Calculated properties

## Hf2AgCu [P4/mmm]
PET-OMAD-S (machine-learned potential) results
bulk modulus B0: 118 GPa

## RuNi2Cu [P-6m2]
DFT-HSE06 results
bulk modulus B0: 206 GPa

## Ru3Pt [Pm-3m]
DFT-PBEsol results
bulk modulus B0: 335 GPa

## Sc3Rh2 [P-3m1]
PET-OMat-S (machine-learned potential) results
bulk modulus B0: 102 GPa

## Nb2VCu [Ama2]
SevenNet-0 (machine-learned potential) results
bulk modulus B0: 177 GPa

## MgZn4S5 [I-4m2]
PET-MAD-S 1.6 (machine-learned potential) results
bulk modulus B0: 72 GPa

## AgZn4Al2 [C2/m]
PET-OMAD-S (machine-learned potential) results
bulk modulus B0: 75 GPa

## Ga2Te2BrI [Cm]
PET-OMat-S+D3(BJ) (machine-learned potential) results
bulk modulus B0: 14 GPa

## Zn4Te3Se [Cm]
MACE-MPA-0 (machine-learned potential) results
remark: doubtful: this method may have relaxed the cell to another structure than the given one
bulk modulus B0: 13 GPa

## MgCdSn2P2As2 [P1]
SevenNet-0 (machine-learned potential) results
bulk modulus B0: 50 GPa

## Nb3Zn2 [I4/mmm]
DFT-HSE06 results
bulk modulus B0: 127 GPa

## ScPtAl [P-62m]
DFT-PBEsol results
bulk modulus B0: 132 GPa